Calculated properties

According to r²SCAN, rock-salt CaS (Fm-3m) (at 300 K) has a lattice thermal conductivity of 27 W m⁻¹ K⁻¹, a monoisotopic lattice thermal conductivity of 29 W m⁻¹ K⁻¹, a κ_lat (grain size 100 nm) of 17 W m⁻¹ K⁻¹, a lattice thermal diffusivity of 16 mm²/s, an isochoric heat capacity Cv of 1.65 MJ/(m³ K) and an anharmonic linewidth/frequency (heat-capacity-weighted, %) of 0.64.